First-principles data

DFT (r2SCAN) run on hcp Hf finished: shear modulus of elasticity = 62 GPa, Young modulus = 157 GPa [experimental value: shear modulus = 55.8 GPa (polycrystal average from elastic constants), Young's modulus = 141 GPa (97.0 wt% Hf, 2.8 wt% Zr)]
DFT (r2SCAN) run on Ge₅O₂₀Si₂Sn₃ [Cmm2] finished: theoretical density = 6.20 g/cc, ΔE vs. competing phases = 90 meV/atom, atomisation energy per atom = 5.16 eV/atom
HSE06, on the structure from r²SCAN+U, of the electrons alone, at long wavelengths run on Na6Cu3Ti2GeO12 [Pc] finished: Δn = 0.087, refractive index n = 1.783
r²SCAN, with independent particles run on HfZrAu6 [Pmm2], gap: HSE06, wavelength: 248, period: 100, width: 30, height: 150 finished: index of refraction of the film at 248 nm = 2.54, imaginary part of the film's refractive index at 248 nm = 2.56
r²SCAN's bands fitted to HSE06's (with spin-orbit coupling) run on MgPo [P6₃/mmc], temperature: 900, bands: hse06, carriers: electrons, doping: 19 finished: electronic band gap used (HSE06 hybrid functional, spin-orbit effects included) = 0.10 eV
DFT (r2SCAN) run on Al₂MgO₁₀Ti₃ [P1̄] finished: static εr = 28
r²SCAN+rVV10 run on CsCuNdTe₃ [Cmcm] finished: average volume per atom = 36 Å3/atom
r²SCAN+rVV10 run on LiMgO₆TiW [R3] finished: largest site-resolved magnetic moment = 0.30 μB, magnetic polarization J = 0.11 T, abs(P(EF)) = 89 %, ferromagnetic stabilization energy relative to the lowest competing magnetic order = 6.7 meV per magnetic atom
r²SCAN+rVV10 run on B₃NaSi [R3̄m] finished: shear modulus of elasticity = 74 GPa, Young modulus = 182 GPa
DFT (r2SCAN) run on FN₂Nb₂O [Cmmm], anion: N finished: hydrolysis energy (forming NH₃) = -1.30 eV per H₂O
strained cells' stresses (r²SCAN) run on InO₆Sc₃ [R3], temperature: 900, bands: hse06, carriers: electrons, doping: 19 finished: input longitudinal modulus for the AMSET calculation = 295 GPa
DFT (r2SCAN) run on MoO₄Tl [P3̄] finished: net magnetization = 0.0 Bohr magnetons per atom
r²SCAN+rVV10 run on Sr2B6O11 [P2/c] (remark: without LO-TO splitting) finished: highest optical phonon frequency at Γ = 1570 cm⁻¹
r²SCAN+rVV10 run on Cu₃GeIn₆Te₁₃Tl(21̄1̄3) slab [R3] (remark: may be polar) finished: γ_surf = 0.5 J/m^2
DFT (r2SCAN) run on AgGaAl4 [Cmcm] finished: plasma frequency anisotropy ωp,mid/ωp,max along the principal axes = 0.86, α_sol (flat surface) = 13 %, visible light transmittance of a film 10 nm thick = 8 %, plasmonic quality factor −ε1/ε2 at 633 nm = 1.69, reflectivity at 633 nm = 88 %, polarization contrast in reflectance at 633 nm = 2 points
DFT (r2SCAN) run on O₂PdV [R3̄m] finished: largest site-resolved magnetic moment = 1.32 μB, magnetic polarization J = 0.00 T, abs(P(EF)) = 0.00 %, ferromagnetic stabilization energy relative to the lowest competing magnetic order = -46 meV per magnetic atom
DFT (r2SCAN) run on α-MoSi₂ finished: net magnetization = 0.0 Bohr magnetons per atom
DFT (r2SCAN) run on Ba₂O₆TeZr [Fm3̄m] finished: calculated Kane energy at the minimum direct band gap = 0.68 eV
a learned potential, harmonic, on a structure that the potential relaxed and DFT didn't run on Ba₅Hf₅KNbO₁₈ [Pmmm] finished: lowest Γ-point optical phonon frequency from a machine-learned potential (negative if imaginary) = 71 cm⁻¹, highest Γ-point phonon frequency without LO-TO splitting (machine-learning potential) = 844 cm⁻¹, MLIP-predicted frequency of the softest cell-doubling mode (negative for an unstable mode) = 41 cm⁻¹, imaginary soft-mode frequency from an ML potential (most negative value, 0 if none) = 0 cm⁻¹, upper limit of the phonon spectrum predicted by an ML potential = 845 cm⁻¹, average phonon frequency from a machine-learning interatomic potential = 295 cm⁻¹
r²SCAN+U run on BaCoNa₂O₄ [I4̄2m] finished: shear modulus of elasticity = 26 GPa, Young modulus = 71 GPa
r²SCANh run on CdAu2SiS4 [I-42d] finished: average volume per atom = 27 Å3/atom
DFT (r2SCAN) run on Fe8Co3Pt [I4/mmm], (100) surface finished: WF = 4.9 eV
r²SCAN+rVV10 run on Be₇MgTe₈ [F4̄3m] finished: net magnetization = 0.0 Bohr magnetons per atom
DFT (PBEsol) run on GeTi [Pnma] finished: net magnetization = 0.0 Bohr magnetons per atom